Crystal & Case & Method & Remark & net growth per cycle of niobium at a deposition temperature of 100 °C [atoms/nm²] & net growth per cycle of silicon at a deposition temperature of 100 °C [atoms/nm²] \\
\hline
thermal AB-cycle ALD of NbSi$_2$ (A = Nb(CH$_3$)$_3$Cl$_2$, B = SiH$_4$) on Si-terminated NbSi$_2$(10$\bar{1}$2) & doses: 10 Pa for 2 s then 100 Pa for 10 s, with 5 s purges & a mean-field microkinetic model on optB88-vdW//rev-vdW-DF2 (worse than guessing on published processes) & this model missed its lab check; the model has no sink for the precursor's carbon, so any that stays limits growth; some by-products' volatility is assumed; saturation is unsure, as dense layers rebuild the surface; self-limited growth, with solid SiC favoured & 0.28 & 0.56 \\